First-principles data

A (112̄1) slab of hafnium copper germanide (Hf₃Cu₄Ge₂) in P6̄2m was studied in DFT (r2SCAN) (remark: on the Cu side of (11−21), with the saddle 0.73 eV below the gas), where its r2SCAN NH₃(g) dissociative chemisorption barrier equals 0.00 eV.